scalar-relativistic r2SCAN predicts that an isolated neutral Rb–Tl atom pair (for the lowest state found, signed by the polarity of the thallium end) has a μ at 0.8 Å separation of -5.01 D, a μ at 0.9 Å separation of -4.69 D, a μ at 1 Å separation of -4.80 D, a μ at 1.1 Å separation of -5.14 D, a μ at 1.2 Å separation of -5.61 D and a μ at 1.3 Å separation of -6.10 D.

PBEsol gives the Ruddlesden–Popper (RP) compound Ba₃Sn₂O₇ (I4/mmm, stress-free) (remark: not checked against measurements) a lowest zone-centre optical mode frequency (24-atom cell, LO–TO splitting neglected) of 56 cm⁻¹ and a maximum optical phonon frequency at Γ (24-atom cell, LO–TO splitting neglected) of 719 cm⁻¹.

r2SCAN ΔSCF on r2SCAN+rVV10 geometries gives a surface Ru atom (bonded to 6 Al and 4 Ru, and to O and Mo of the adsorbate; 0.1 Å below the adsorbate-free surface's top heavy atom) beside reacted MoO2Cl2 (split into Cl2MoO (on Al and Ru) and O (on Al and Ru)) on clean (110) surface of RuAl (adsorbed at an areal density of 1.00/nm²) (remark: its lab check passed, but had no case like this; other products may be lower) a Ru 3d5/2 BE shift from the substrate signal of 0.86 eV, a Ru 3d5/2 core-level shift excluding final-state screening, relative to the same line of the substrate of 0.86 eV and a screening component of the substrate-referenced ruthenium 3d5/2 binding-energy shift of 0.00 eV.

r2SCAN+rVV10 predicts that one Mo atom on suspended single-layer 1H-WSe₂ containing one W vacancy (remark: this method missed its lab check) has a binding energy at the most stable site, relative to the free atom (positive = bound) of 11.99 eV, a penetration transition-state energy vs. free atom of -3.94 eV, a most favorable site energy measured from bulk molybdenum of -6.00 eV, a transition-state energy for passing through the sheet, relative to bulk Mo of 2.05 eV, a relative energy of the deepest site (zero: adatom on pristine sheet) of -11.26 eV and an energy at the top of the pass-through path measured from the adatom state on the pristine monolayer of -3.22 eV.

rev-vdW-DF2//r2SCAN+rVV10 predicts that the reaction GaI* + F* + HI(g) → GaI2* + HF(g) at a top Ga atom (originally bonded to 5 F) on GaF3(01-12) at its fivefold site (2.01 nm² cell) (remark: not checked against measurements; a state may be metastable) has a ΔE_uptake of the ligand of 0.07 eV.

r2SCAN-D4//ωB97X-D3(BJ) predicts that the gas-phase dissociative electron attachment e⁻ + Ta(NtBu)(NEt2)2 → Ta(NEt2)2 + NtBu⁻ (remark: not checked against measurements) has a thermodynamic energy threshold E_thr at 0 K of 5.59 eV.

r2SCAN on r2SCAN+rVV10 geometries predicts that an O atom (bonded to C) of intact adsorbed COS on Si(100)-p(2×2) (clean, buckled dimers) (adsorbed at an areal density of 0.85/nm²) (remark: partly dissociated, with a bond stretched by over 18%; less sure, as electrons probably drifted into a level that the hole pulls down) has a final-state partial charge on O from Bader analysis, including the charge of the core hole of -0.69 e and a change in adsorbate Bader electron population from the ground state to the core-hole state (overestimates electron transfer) of 0.47.

LAK gives L21 AgAuZn₂ (remark: not checked against measurements) a ballistic conductance per unit area across the (001) plane of 0.877 ×10¹⁵ S/m², a ballistic conductance per unit area across the (110) plane of 0.857 ×10¹⁵ S/m², a ballistic conductance per unit area across the (111) plane of 0.888 ×10¹⁵ S/m² and a ballistic conductance per area, mean over all planes of 0.872 ×10¹⁵ S/m².

PBEsol ΔSCF on HSE06 geometries gives an O atom (bonded to 4 Al at 1.79 to 2.09 Å; 4.9 Å into the amorphous Al2O3 from the interface at the Ga face (0001) of GaN) in a stack of Al2O3 on GaN(0001) (remark: atoms' shifts narrowly missed their lab check; one small model of the interface; the glass has partly ordered) a ΔEB(O 1s) referenced to the average line position inside the a-Al₂O₃ layer of 0.24 eV, an O 1s binding-energy shift in the initial-state approximation, referenced to the mean line inside the amorphous Al₂O₃ layer of 0.26 eV and a final-state screening component of the O 1s XPS shift from the mean line in the bulk-like region of the amorphous Al₂O₃ of -0.02 eV.

r2SCAN+rVV10 predicts that Mg-Ta co-doped wurtzite AlN with 25% Mg and 12.5% Ta on the cation sites ((0001)-oriented film at +2% epitaxial strain, biaxial, one Al₃₀Mg₁₂Ta₆N₄₈ special quasirandom structure, uniform switching through the hexagonal layered (h-BN-type) phase) has a mean anion displacement relative to the cations of 1.026 Å and an average dynamical charge per anion along the switching path of -3.09 e.

scalar-relativistic Hartree-Fock predicts that an isolated neutral He–Ag atom pair (b = 0 trajectory on the lowest electronic state found, as a function of relative translational energy) (remark: not checked against measurements) has a classical turning point at 1 eV of 1.807 Å, a classical turning point at 3 eV of 1.454 Å, a classical turning point at 10 eV of 1.147 Å, a classical turning point at 30 eV of 0.892 Å, a classical turning point at 100 eV of 0.633 Å and a classical turning point at 300 eV of 0.4441 Å.

HSE06 predicts that an N vacancy near the interface of pseudomorphic Al₀.₂₅Ga₀.₇₅N on GaN(0001) (6.2-Å depth in GaN relative to interface 2, (0001̄) (N-polar) GaN face adjoining Al₀.₂₅Ga₀.₇₅N, bonded to 4 Ga atoms) (remark: one site in one model; this method missed its lab check) has a thermodynamic charge transition level ε(+3/+1) referenced to the GaN valence band maximum of 0.47 eV, a depth of the (+3/+1) level below the GaN conduction band minimum of 2.74 eV, a thermodynamic charge transition level ε(+3/+1) referenced to the Al₀.₂₅Ga₀.₇₅N valence band maximum of 0.62 eV, a depth of the (+3/+1) level below the Al₀.₂₅Ga₀.₇₅N conduction band minimum of 3.09 eV, a thermodynamic charge transition level ε(+1/0) referenced to the GaN valence band maximum of 3.12 eV and a depth of the (+1/0) level below the GaN conduction band minimum of 0.10 eV.

PBEsol + Boltzmann transport gives fcc Cu(111) with one substitutional Si atom per cell in its top layer (cell cross-section parallel to the surface: 89 Å²) (remark: the same calculation in r2SCAN missed its lab check) a diffusivity of surface scattering, 1 - p (0 if perfectly specular) of 0.445, an excess resistivity × film thickness per surface, thick-film limit of 5.14 μΩ cm nm, a diffuse scattering cross-section per defect, σ_diff of 21.6 Å² and a Δ(ρt) relative to the clean surface, per defect per nm² of 2.50 μΩ cm nm.

r2SCAN gives antipolar o-HfO₂ (Pbca) doped with 6.25 cat.% Sc and with F on 3.12% of the anion sites (zero external stress, random alloy modelled by one Hf₃₀Sc₂O₆₂F₂ SQS) (remark: not checked against measurements) a pseudocubic short-axis length of 5.006 Å, a length of the middle pseudocubic axis of 5.068 Å and a longest pseudocubic lattice constant of 5.227 Å.

PBEsol gives t-HfO₂:Er (P42/nmc) with 6.25% Er on the cation sublattice and 1.56% charge-compensating V_O on the O sublattice (in-plane lattice fixed to the polar phase's (001) plane at 0% biaxial strain, most stable orientation of this phase, one Hf₃₀Er₂O₆₃ special quasirandom structure) (remark: the same calculation in r2SCAN+rVV10 missed its lab check; the tetragonal cell is distorted, and is tetragonal only on average; linear only in small fields) an εr^S (static, mean) of 39.0, an out-of-plane static dielectric constant (constant strain, c axis in plane) of 44.3, an ε_min^S (static, smallest principal value) of 23.3, an intermediate principal value of the clamped static dielectric tensor of 37.1 and a largest principal static dielectric constant at fixed strain of 56.6.

LAK on r2SCAN geometries gives an O atom (of a hydroxyl; neighbours Zn at 2.06 Å (which has 5 O), Ga at 2.08 Å (5 O), In at 2.12 Å (6 O); H at 0.997 Å; 1.0 Å from the defect) at interstitial H (charge +1; as a hydroxyl; nearest metals Zn at 2.5 Å, Ga at 2.5 Å, In at 2.6 Å, Ga at 2.7 Å and In at 2.8 Å) in non-crystalline In–Ga–Zn oxide with [In]:[Ga]:[Zn] = 2:1:1 (remark: such values missed their lab check; a learned potential made the glass) a ¹⁷O quadrupolar coupling constant C_Q of -4.69 MHz and a ηQ of 0.20.